Task: estimate the PET-OMat-S (machine-learned potential) result for a neutral Se monovacancy (V$_{\mathrm{Se}}$) (site 2 of 3) in trigonal Hf$_{2}$TaSe$_{3}$Te$_{3}$ in P3m1, #156 (relative to the pure elements, supercell of 36 atoms) (remark: doubtful: it includes the strain energy of another functional's geometry).
Answer: ΔE$_{f}$ 3.5 eV

Task: estimate the r²SCAN+SOC result for a neutral Cu vacancy (next to 1 Au, 1 Cu and 6 Sn) in CoAu2Cu3Sn6 in P3m1 (36-atom cell, from the pure elements) (remark: doubtful: it includes the strain energy of another functional's geometry).
Answer: ΔE$_{f}$ 0.4 eV

Q: What does PET-MAD-S 1.6 (machine-learned potential) give for neutral Y on the Ru site (Y$_{\mathrm{Ru}}$) in tetragonal YRuPdSi$_{2}$ in I-4m2, #119 (relative to the pure elements, supercell of 25 atoms)?
A: The ΔE$_{f}$ is 2.0 eV.

Task: estimate the vdW-DF3-opt1 result for a neutral Si-on-Nb antisite in NbWGeSi3 in P4mm (24-atom cell, from the pure elements).
Answer: ΔE$_{f}$ 4.3 eV

Task: estimate the DFT (PBEsol) result for a neutral C interstitial defect (C$_{\mathrm{i}}$) in tetragonal VPd$_{6}$Sb in P4/mmm, #123 (relative to the pure elements, supercell of 32 atoms).
Answer: ΔE$_{f}$ 2.2 eV

Q: What does r²SCAN+rVV10 give for neutral interstitial Ge (Ge$_{\mathrm{i}}$) in orthorhombic CoNiGe$_{4}$ in Fmmm, #69 (relative to the pure elements, supercell of 24 atoms)?
A: The ΔE$_{f}$ is 3.6 eV.

Task: estimate the WC result for neutral Cu on the Ta site (Cu$_{\mathrm{Ta}}$) in monoclinic KCu$_{2}$TaSe$_{4}$ in Pm, #6 (relative to the pure elements, supercell of 32 atoms) (remark: doubtful: it includes the strain energy of another functional's geometry).
Answer: ΔE$_{f}$ 4.3 eV

Q: What does r2SCAN meta-GGA give for a neutral Co monovacancy (V$_{\mathrm{Co}}$) (site 2 of 3) in hexagonal Co$_{7}$Pd in P-6m2, #187 (24-atom cell, Co-rich growth conditions) (remark: doubtful: this method may have relaxed the cell to another structure than the given one)?
A: The ΔE$_{f}$ is 1.4 eV.

Task: estimate the DFT (PBEsol) result for a neutral Ga vacancy (6-fold site) in Ba4Ga2O in P21/m (28-atom cell, from the pure elements).
Answer: ΔE$_{f}$ 1.0 eV

Task: estimate the DFT (PBEsol) result for a neutral Zn monovacancy (V$_{\mathrm{Zn}}$) (site 4 of 4) in monoclinic HgZn$_{4}$S$_{4}$Se in Cm, #8 (relative to the pure elements, supercell of 30 atoms).
Answer: ΔE$_{f}$ 3.9 eV

Task: estimate the PET-OMat-S (machine-learned potential) result for a neutral In vacancy (site 1 of 4) in In4Al3P4As3 in P1 (28-atom cell, from the pure elements).
Answer: ΔE$_{f}$ 3.4 eV

Q: What does DFT (PBEsol) give for neutral Ca on the La site (Ca$_{\mathrm{La}}$) in tetragonal BaCa$_{2}$LaNi in P4/mmm, #123 (relative to the pure elements, supercell of 30 atoms)?
A: The ΔE$_{f}$ is 0.2 eV.

Task: estimate the PET-MAD-S 1.6 (machine-learned potential) result for neutral As on the Ir site (As$_{\mathrm{Ir}}$) (site 2 of 3) in tetragonal La$_{2}$Ir$_{4}$CuAs$_{3}$ in P-4m2, #115 (relative to the pure elements, supercell of 40 atoms).
Answer: ΔE$_{f}$ 1.6 eV

Q: What does DFT-LDA give for a neutral Sn monovacancy (V$_{\mathrm{Sn}}$) in hexagonal RbSnBi in P6$_{3}$mc, #186 (relative to the pure elements, supercell of 24 atoms) (remark: doubtful: it includes the strain energy of another functional's geometry)?
A: The ΔE$_{f}$ is 1.5 eV.

Q: What does vdW-DF-C09 give for a neutral As monovacancy (V$_{\mathrm{As}}$) (8-fold site) in orthorhombic BaSrZnAs$_{2}$ in Cmc2$_{1}$, #36 (relative to the pure elements, supercell of 30 atoms) (remark: doubtful: it includes the strain energy of another functional's geometry)?
A: The ΔE$_{f}$ is 3.7 eV.

Q: What does SG4 give for a neutral Ba vacancy (13-fold site) in Ba7Al10 in R-3m (34-atom cell, Ba-rich) (remark: doubtful: it includes the strain energy of another functional's geometry)?
A: The ΔE$_{f}$ is 2.2 eV.

Task: estimate the PET-OMAD-S (machine-learned potential) result for a neutral Sn vacancy in WTiSn2S8 in C2/m (24-atom cell, from the pure elements).
Answer: ΔE$_{f}$ 3.1 eV

Task: estimate the SCAN result for neutral P on the Ca site (P$_{\mathrm{Ca}}$) in tetragonal CaRh$_{4}$P$_{3}$ in P4/mmm, #123 (relative to the pure elements, supercell of 32 atoms) (remark: doubtful: it includes the strain energy of another functional's geometry).
Answer: ΔE$_{f}$ 4.1 eV

Task: estimate the HSE06 hybrid DFT result for a neutral N interstitial defect (N$_{\mathrm{i}}$) in hexagonal MgAg$_{6}$Al in P-6m2, #187 (relative to the pure elements, supercell of 24 atoms) (remark: doubtful: it includes the strain energy of another functional's geometry).
Answer: ΔE$_{f}$ 1.6 eV

Task: estimate the r²SCAN+rVV10 result for a neutral S monovacancy (V$_{\mathrm{S}}$) (site 3 of 4) in orthorhombic Cd$_{4}$ZnS$_{4}$Te in Imm2, #44 (relative to the pure elements, supercell of 30 atoms).
Answer: ΔE$_{f}$ 3.3 eV

Task: estimate the r2SCAN meta-GGA result for a neutral Te monovacancy (V$_{\mathrm{Te}}$) (site 1 of 2) in triclinic La$_{6}$GeP$_{2}$Te$_{3}$ in P-1, #2 (relative to the pure elements, supercell of 36 atoms).
Answer: ΔE$_{f}$ 4.4 eV

Task: estimate the MACE-MPA-0 (machine-learned potential) result for a neutral Co vacancy (site 2 of 3) in Fe5Co3B8 in Pm (32-atom cell, from the pure elements).
Answer: ΔE$_{f}$ 1.5 eV

Q: What does SOGGA11 give for a neutral Au vacancy (site 2 of 2) in Au6AgSn in P-6m2 (24-atom cell, from the pure elements) (remark: doubtful: it includes the strain energy of another functional's geometry)?
A: The ΔE$_{f}$ is 0.3 eV.

Q: What does PET-OMAD-S (machine-learned potential) give for neutral Nb on the vanadium site (Nb$_{\mathrm{V}}$) in trigonal NbVP in P31m, #157 (relative to the pure elements, supercell of 27 atoms)?
A: The ΔE$_{f}$ is 0.6 eV.